Computed values

SrCa3Ge6 (space group Pm, no. 6) by vdW-DF-cx (remark: doubtful: it includes the strain energy of another functional's geometry) => ΔH_f -0.37 eV per atom
Ca2Al3Ga5 (space group P2) by optPBE-vdW => ΔH_f -0.33 eV per atom